Calculated properties

- zinc-blende gallium(III) nitride, (110) biaxial strain, ε = +3%: r2SCAN hole mass (harmonic mean over directions) 0.353 m_e, energy relative to the unstrained cell 26.23 meV/atom, mean in-plane stress, positive in tension 11.86 GPa [expt.: unstrained GaN (P63mc): hole mass 0.6 m_e (300 K)]
- geikielite (magnesium metatitanate): PBE (remark: doubtful) hole mass (harmonic mean over directions) 2.658 m_e
- Ba3ZrTi2O9 (space group Pmm2), -2% uniaxial strain along [001]: r2SCAN (remark: doubtful) hole mass (harmonic mean over directions) 1.315 m_e
- Sn2LaKO6 (space group P4/mmm), +1.5% strain applied along the [001] axis: PBEsol (remark: doubtful) hole mass (harmonic mean over directions) 1.829 m_e